Task: estimate the r²SCAN+SOC result for the calcium yttrium scandium telluride Ca4YScTe6 (C2/m).
Answer: cell volume per atom 30.3 A^3/atom

Task: estimate the r²SCAN result for the hafnium zirconium lead oxide HfZr2PbO8 (I-42m).
Answer: unit cell dimension a 5.136 Å, cell length c 10.62 Å, crystallographic density D_x 8.251 g cm⁻³, mean NN distance 2.080 Å, shortest bond length from O to its first coordination sphere 2.076 Å and longest O–neighbour distance in the first coordination sphere 2.103 Å